Simulation summary

monoclinic ordered Bi₂S₀.₅Se₂.₅ (C2/m), nanosheet, 1-layer by LDA → cleavage energy Ecl 0.28 J/m²